First-principles data

cubic Ge3 O12 Sb4 [I4̄3d, No. 220], T = 300 K by r²SCAN → phononic part of the thermal conductivity 2.7 W/(m·K), lattice thermal conductivity of a polycrystal with 100 nm grains 1.8 W/(m·K), thermal diffusivity due to phonons 1.3 mm²/s, 100 × κC/(κP + κC) 16
SiO2 [P21/c], at 300 K by r²SCAN → a-axis lattice thermal conductivity 3.9 W/(m·K), b-axis lattice thermal conductivity 5.7 W/(m·K), lattice thermal conductivity along the c axis 4.4 W/(m·K); vs experiment: SiO2 (low quartz, P3121): thermal conductivity 6.5 W/(m K) (single crystal, in the basal plane, 298 K); SiO2 (quartz, P3121): thermal conductivity 10 W/(m K) (single crystal, along c, 300 K)
rhombohedral Ni2 O8 Sr1 V2 [R3̄, No. 148], T = 300 K by r2SCAN+U → a-axis lattice thermal conductivity 2.3 W/(m·K), b-axis lattice thermal conductivity 2.3 W/(m·K)
CaFeTi(PO4)3 [R3c], at 300 K by r2SCAN+U → phononic part of the thermal conductivity 2.1 W/(m·K), κ_lat without phonon-isotope scattering 2.2 W/(m·K), lattice thermal conductivity of a polycrystal with 100 nm grains 1.9 W/(m·K), thermal diffusivity due to phonons 1.0 mm²/s, heat-capacity-weighted mean anharmonic linewidth relative to frequency (%) 3.1
rhombohedral B1 F1 Se1 [R3m, No. 160], T = 600 K by r2SCAN+rVV10 → phononic part of the thermal conductivity 6.7 W/(m·K), κ_lat without phonon-isotope scattering 6.8 W/(m·K), lattice thermal conductivity of a polycrystal with 100 nm grains 4.9 W/(m·K), thermal diffusivity due to phonons 2.8 mm²/s, heat-capacity-weighted mean anharmonic linewidth relative to frequency (%) 3.3
cubic B3 Ca4 Li1 N6 [Im3̄m, No. 229], T = 600 K by r²SCAN → phononic part of the thermal conductivity 2.5 W/(m·K), thermal diffusivity due to phonons 0.89 mm²/s, heat-capacity-weighted mean anharmonic linewidth relative to frequency (%) 4.9
hexagonal Sr₅(PO₄)₃Cl (strontium chlorophosphate) [P6₃/m, No. 176], T = 300 K by r²SCAN → lattice thermal conductivity along the c axis 1.5 W/(m·K)
trigonal O13 P3 Rh1 Si2 [P321, No. 150], T = 600 K by r²SCAN → phononic part of the thermal conductivity 1.9 W/(m·K), lattice thermal conductivity of a polycrystal with 100 nm grains 1.8 W/(m·K), heat-capacity-weighted mean anharmonic linewidth relative to frequency (%) 3.9
kieserite-type MgSeO₄·H₂O, T = 300 K by r²SCAN → phononic part of the thermal conductivity 4.5 W/(m·K), κ_lat without phonon-isotope scattering 4.5 W/(m·K), lattice thermal conductivity of a polycrystal with 100 nm grains 3.6 W/(m·K), thermal diffusivity due to phonons 1.9 mm²/s, heat-capacity-weighted mean anharmonic linewidth relative to frequency (%) 2.1
BaZn2(BO3)2 [P212121], at 300 K by r²SCAN → a-axis lattice thermal conductivity 1.1 W/(m·K), b-axis lattice thermal conductivity 1.0 W/(m·K), lattice thermal conductivity along the c axis 1.1 W/(m·K)
monoclinic Ag1 O8 Sc1 Se2 [C2/m, No. 12], T = 300 K by r²SCAN → a-axis lattice thermal conductivity 1.3 W/(m·K), b-axis lattice thermal conductivity 1.9 W/(m·K), lattice thermal conductivity along the c axis 0.88 W/(m·K)
orthorhombic C1 Ca4 N4 [Pnma, No. 62], T = 300 K by r²SCAN → phononic part of the thermal conductivity 3.4 W/(m·K), κ_lat without phonon-isotope scattering 3.4 W/(m·K), lattice thermal conductivity of a polycrystal with 100 nm grains 3.0 W/(m·K), thermal diffusivity due to phonons 1.7 mm²/s, heat-capacity-weighted mean anharmonic linewidth relative to frequency (%) 2.4
monoclinic Ge1 O8 P2 Zn1 [C2/m, No. 12], T = 300 K by r²SCAN → phononic part of the thermal conductivity 3.6 W/(m·K), κ_lat without phonon-isotope scattering 3.6 W/(m·K), thermal diffusivity due to phonons 1.4 mm²/s, heat-capacity-weighted mean anharmonic linewidth relative to frequency (%) 3.1
YSGG garnet, T = 300 K by r²SCAN → phononic part of the thermal conductivity 5.7 W/(m·K), κ_lat without phonon-isotope scattering 5.7 W/(m·K), lattice thermal conductivity of a polycrystal with 100 nm grains 3.5 W/(m·K), thermal diffusivity due to phonons 2.2 mm²/s, volumetric specific heat at constant volume 2.61 MJ/(m³ K), heat-capacity-weighted mean anharmonic linewidth relative to frequency (%) 1.9; vs experiment: thermal conductivity 8.3 W/(m K) (garnet, single crystal, 300 K, undoped)
hexagonal C1 Ca1 K2 O8 Si2 [P6₃22, No. 182], T = 300 K by r²SCAN → a-axis lattice thermal conductivity 2.8 W/(m·K), b-axis lattice thermal conductivity 2.8 W/(m·K), lattice thermal conductivity along the c axis 1.5 W/(m·K)
rhombohedral LiNO₃ (lithium nitrate) [R3̄c, No. 167], T = 300 K by r²SCAN → a-axis lattice thermal conductivity 2.9 W/(m·K), b-axis lattice thermal conductivity 2.9 W/(m·K), lattice thermal conductivity along the c axis 3.3 W/(m·K); vs experiment: thermal conductivity 1.37 W/(m K) (solid)
monoclinic Gd2 O15 W4 [P2₁/c, No. 14], T = 300 K by r²SCAN → phononic part of the thermal conductivity 1.3 W/(m·K), κ_lat without phonon-isotope scattering 1.3 W/(m·K), lattice thermal conductivity of a polycrystal with 100 nm grains 1.1 W/(m·K), thermal diffusivity due to phonons 0.70 mm²/s, heat-capacity-weighted mean anharmonic linewidth relative to frequency (%) 3.1
monoclinic Ag1 O8 Pd1 S2 [C2/m, No. 12], T = 300 K by r²SCAN → phononic part of the thermal conductivity 1.8 W/(m·K), κ_lat without phonon-isotope scattering 1.8 W/(m·K), lattice thermal conductivity of a polycrystal with 100 nm grains 1.6 W/(m·K), thermal diffusivity due to phonons 0.83 mm²/s, heat-capacity-weighted mean anharmonic linewidth relative to frequency (%) 4.0
orthorhombic Ba1 C2 N4 Zn1 [Pbca, No. 61], T = 300 K by r²SCAN → a-axis lattice thermal conductivity 1.7 W/(m·K), b-axis lattice thermal conductivity 2.0 W/(m·K), lattice thermal conductivity along the c axis 2.0 W/(m·K)
euclase (BeAlSiO₄(OH)), T = 300 K by r²SCAN → phononic part of the thermal conductivity 24 W/(m·K), κ_lat without phonon-isotope scattering 24 W/(m·K), lattice thermal conductivity of a polycrystal with 100 nm grains 12 W/(m·K), thermal diffusivity due to phonons 9.1 mm²/s, heat-capacity-weighted mean anharmonic linewidth relative to frequency (%) 0.76
Sr2MgWO6 [I4/m], at 300 K by r²SCAN → phononic part of the thermal conductivity 2.0 W/(m·K), κ_lat without phonon-isotope scattering 2.0 W/(m·K), lattice thermal conductivity of a polycrystal with 100 nm grains 1.9 W/(m·K), thermal diffusivity due to phonons 0.75 mm²/s, heat-capacity-weighted mean anharmonic linewidth relative to frequency (%) 5.8
orthorhombic Hg1 Na1 O4 P1 [Cmcm, No. 63], T = 300 K by r²SCAN → phononic part of the thermal conductivity 3.6 W/(m·K), κ_lat without phonon-isotope scattering 3.6 W/(m·K), lattice thermal conductivity of a polycrystal with 100 nm grains 3.0 W/(m·K), thermal diffusivity due to phonons 1.5 mm²/s, heat-capacity-weighted mean anharmonic linewidth relative to frequency (%) 3.2
triclinic Co1 O14 S2 Tb2 Te2 [P1̄, No. 2], T = 300 K by r2SCAN+U → a-axis lattice thermal conductivity 2.8 W/(m·K), b-axis lattice thermal conductivity 2.0 W/(m·K), lattice thermal conductivity along the c axis 2.0 W/(m·K)
calcium scandium silicate garnet, T = 300 K by r²SCAN → phononic part of the thermal conductivity 5.9 W/(m·K), κ_lat without phonon-isotope scattering 5.9 W/(m·K), lattice thermal conductivity of a polycrystal with 100 nm grains 4.2 W/(m·K), thermal diffusivity due to phonons 2.3 mm²/s, volumetric specific heat at constant volume 2.51 MJ/(m³ K), heat-capacity-weighted mean anharmonic linewidth relative to frequency (%) 1.1